DFT results

When monoclinic ScSbTe₃ (#8) (at 1 GPa) is calculated with PBE+D3(BJ), the V/N is 28 Å^3/atom.
When 24R-silicon carbide (+1.5% shear strain between [1-100] and [0001]) is calculated with DFT-PBE, the energy relative to the unstrained structure is 1.188 meV/atom and the shear stress σs is 2.414 GPa.
We ran PBEsol+U on MgHgSe2 (R3m) (at 4.5 GPa) and found that its V/N is 25 Å^3/atom.
We ran optB88-vdW on tetragonal CdTeMoO₆ (#113) (+2.4% biaxial strain in the (001) plane, other dimensions held) and found that its calculated direct band gap is 3.279 eV. As measured, unstrained CdTeMoO6 (tetragonal, P-421m) has a band gap of 3.59 eV.
We ran DFT-r2SCAN on rhombohedral Mg₂TiSiO₆ (#146) (-1.6% biaxial strain in the (10-10) plane) and found that its energy relative to the unstrained structure is 6.043 meV/atom and its average of the two in-plane principal stresses (tension taken as positive) is -6.119 GPa.
When YScBN3 (Pm) is calculated with DFT-r2SCAN, the hole eff. mass (directional harmonic avg.) is 1.128 m_e.
When tetragonal yttrium niobate (#115) is calculated with r²SCAN+D3(BJ)-ATM, the ΔEf is -3.2 eV/atom.
When trigonal Zn₃S₂Se (#156) (-2.4% biaxial strain in the (11-20) plane) is calculated with GW (G0W0 from PBEsol), the calculated band-gap energy is 2.4 eV.
We ran DFT-PBE on orthorhombic lithium nickel vanadate (#63) (+1.8% shear strain between [010] and [100]) and found that its magnetic moment is 0.3 Bohr magnetons per atom.
When monoclinic WMoN₂ (tungsten molybdenum nitride) (#9) (+0.5% biaxial strain in the (010) plane) is calculated with DFT-r2SCAN, the N(E) within ~0.4 eV of EF is 0.318 states/eV per atom, the energy relative to the unstrained structure is 1.065 meV/atom and the average of the two in-plane principal stresses (tension taken as positive) is 3.539 GPa.
When rhombohedral Y-Pd compound Y₃Pd₄ (#148) is calculated with LAK, the N(E) within ~0.4 eV of EF is 0.495 states/eV per atom.
When hexagonal WMoSe₄ (tungsten molybdenum selenide) (#187) is calculated with r²SCAN+D3(BJ)-ATM, the lowest zone-center optical phonon frequency (negative if imaginary) is 22.04 cm-1, the ⟨ε∞⟩ is 12.20 and the long-wavelength refractive index n∞ averaged over polarisation directions is 3.493.
We ran vdW-DF-cx on orthorhombic Sc₃B₅N₈ (#25) (remark: doubtful: it includes the strain energy of another functional's geometry) and found that its ΔEf is -1.0 eV/atom.
We ran PBE+D3 on tetragonal Mg₂SnSiN₄ (#82) and found that its electron effective mass m* is 0.27 m_e.
When Ag10Cu2Sn3Sb (Pm) (+0.8% uniaxial strain along [010]) is calculated with DFT-PBEsol, the N(E) within ~0.4 eV of EF is 0.255 states/eV per atom, the energy relative to the unstrained structure is 0.341 meV/atom and the axial stress under uniaxial loading (tensile positive) is 0.670 GPa.
When orthorhombic Al₃TaO₇ (aluminum tantalum oxide) (#20) is calculated with r²SCAN+rVV10 (remark: doubtful), the hole eff. mass (directional harmonic avg.) is 1.922 m_e.
We ran PET-OMat-S (machine-learned potential) on monoclinic Sc₂AlGa₃N₆ (scandium aluminum gallium nitride) (#10) (remark: without LO-TO splitting) and found that its top zone-centre optical mode is 692 cm-1.
When TiHfCN (P4/mmm) (+1.6% uniaxial strain along [001]) is calculated with DFT-r2SCAN, the V/N is 11 Å^3/atom.
We ran SCAN on monoclinic GaAlS₃ (gallium aluminum sulfide) (#8) and found that its calculated direct band gap is 1.740 eV.
When tetragonal Fe-Co-Pt compound Fe₂Co₃Pt₃ (#115) (-2.4% uniaxial strain along [001]) is calculated with DFT-PBE, the N(E) within ~0.2 eV of EF is 0.792 states/eV per atom, the spin polarization near the Fermi level is -49.95 %, the maximum spin magnetic moment on a single atom is 2.981 μ_B, the energy relative to the unstrained structure is 3.787 meV/atom and the axial stress under uniaxial loading (tensile positive) is -3.856 GPa.
We ran DFT-PBEsol on LaIr3GeSi (P6/mmm) and found that its mass per unit volume is 13.31 g/cm3, its mean nearest-neighbour distance is 2.577 Å, its lattice parameter along the a axis is 5.600 Å and its unit-cell parameter c is 7.497 Å.
We ran DFT-PBEsol on tetragonal WMoS₆ (tungsten molybdenum sulfide) (#123) (at 4 GPa) (remark: doubtful) and found that its N(E) within ~0.2 eV of EF is 0.584 states/eV per atom.
We ran MACE-MPA-0 (machine-learned potential) on rhombohedral WRu₃O₈ (tungsten ruthenium oxide) (#148) and found that its c44 is 123.0 GPa, its Hill-averaged Poisson ratio is 0.315, its aggregate compressional wave velocity VP is 7.065 km/s, its transverse wave speed cT in a polycrystalline solid is 3.671 km/s and its elastic-constant Debye temperature TD is 563.0 K.
We ran CHGNet 0.3.0 (machine-learned potential) on pseudobrookite ferric titanate (+3% biaxial strain in the (100) plane, other dimensions held) and found that its energy relative to the unstrained structure is 17.03 meV/atom and its average of the two in-plane principal stresses (tension taken as positive) is 7.084 GPa.
We ran PET-OMat-S (machine-learned potential) on rhombohedral Sn₄GeSi₃ (#160) and found that its c44 is 17.31 GPa.
We ran PBE+D3(BJ) on rhombohedral HfZrTiS₆ (hafnium zirconium titanium sulfide) (#146) and found that its hole eff. mass (directional harmonic avg.) is 0.530 m_e.
When yttrium hafnate pyrochlore (-1% uniaxial strain along [001]) is calculated with DFT-r2SCAN, the mass per unit volume is 7.598 g/cm3, the mean nearest-neighbour distance is 2.110 Å, the shortest O–neighbor distance in the first coordination shell is 2.055 Å, the longest O–neighbour distance in the first coordination sphere is 2.256 Å and the average lateral strain is 0.248 %.
We ran DFT-PBEsol on monoclinic SnSi₄C₅ (#8) (-0.5% uniaxial strain along [010]) and found that its lattice parameter along the a axis is 10.52 Å, its lattice parameter b is 3.150 Å, its unit-cell parameter c is 7.786 Å, its mass per unit volume is 4.297 g/cm3, its mean nearest-neighbour distance is 1.904 Å and its shortest C–neighbor distance in the first coordination shell is 1.855 Å.
When cubic strontium iodide (#225) (+3% biaxial strain in the (001) plane, other dimensions held) is calculated with HSE06@PBE, the calculated direct band gap is 3.994 eV.
We ran MACE-MPA-0 (machine-learned potential) on MnMoGe2 (P21) and found that its lowest zone-center optical phonon frequency (negative if imaginary) is 87.76 cm-1.
We ran PET-MAD-S 1.6 (machine-learned potential) on hexagonal Ba₂PtAuAs₂ (barium platinum gold arsenide) (#187) and found that its V/N is 27 Å^3/atom.
When WC-type molybdenum mononitride (#187) (+2% uniaxial strain along [1-100]) is calculated with DFT-r2SCAN, the lowest zone-center optical phonon frequency (negative if imaginary) is 477.7 cm-1.